the CH3OH* → CH3* + OH* elementary step on iridium (111) with 1.9 acac ligands per square nanometre (1.61 nm² cell, acac: acetylacetonate) was studied in harmonic transition-state theory on RPBE//rev-vdW-DF2 (remark: the barrier may be too high, as the path starts above the reactants' lowest state; only an estimate, as no saddle converged; the reactant is unbound in this method, so this means little), where its log10 of the forward rate constant in s⁻¹ (200 °C) equals -8.5, its log10 of the forward rate constant in s⁻¹ (300 °C) equals -4.6 and its log10 of the forward rate constant in s⁻¹ (400 °C) equals -1.8.
the reaction Rh(MeCp)(chd)* + H* → Rh(chd)* + MeCpH* on Rh(211) (MeCpH: 1-methylcyclopentadiene, chd: 1,3-cyclohexadiene) was studied in harmonic transition-state theory on rev-vdW-DF2 (remark: this method missed its lab check on barriers; an adsorbate's ring lies on the surface, and has nearly left its metal; the saddle is only one stage's, and another may be higher; a lower path, on which other bonds change too, may exist; DFT didn't follow the whole path), where its log10 of the forward rate constant in s⁻¹ (200 °C, per site at unit coverages) equals 1.8, its log10 of the forward rate constant in s⁻¹ (300 °C, per site at unit coverages) equals 3.7 and its log10 of the forward rate constant in s⁻¹ (400 °C, per site at unit coverages) equals 5.1.
the surface reaction Ru(dmpd)2* -> Ru(CH3C(CH)CHC(CH2)CH3)(dmpd)* + H* over the (0001) facet of Ru precovered with 7.5 CO per nm² (1.59 nm² cell, dmpd: 2,4-dimethylpentadienyl) was studied in harmonic transition-state theory on r2SCAN+rVV10//rev-vdW-DF2 (remark: the same calculation in rev-vdW-DF2 missed its lab check on clean surfaces' barriers; may be too fast, as any rise to the separated fragments isn't counted), where its log10 of the forward rate constant in s⁻¹ (200 °C) equals 5.0, its log10 of the forward rate constant in s⁻¹ (300 °C) equals 6.4 and its log10 of the forward rate constant in s⁻¹ (400 °C) equals 7.3.
Within harmonic transition-state theory on RPBE//rev-vdW-DF2, the splitting of surface-bound SiClI2 into surface-bound SiI2 and one chlorine adatom on the molybdenum/silicon-terminated (110) face of tetragonal MoSi2 is found to have a log10 of the forward rate constant in s⁻¹ (200 °C) of 7.2, a log10 of the forward rate constant in s⁻¹ (300 °C) of 8.1, a log10 of the forward rate constant in s⁻¹ (400 °C) of 8.8 and a log10 of the backward rate constant in s⁻¹ (300 °C, per site at unit coverages) of 9.3.